We ran r²SCAN on Co3GaHf2 in P63/mmc and found that its magnetic moment is 0.00 μ_B/atom.
We ran r²SCAN on Co4NiPt4 in Cmcm and found that its magnetic moment is 1.16 μ_B/atom.
We ran revTPSS on Mo4TaTi in P4/mmm and found that its magnetic moment is 0.00 μ_B/atom.
We ran r²SCAN on BiNaO3 in Pn-3 and found that its magnetic moment is 0.00 μ_B/atom.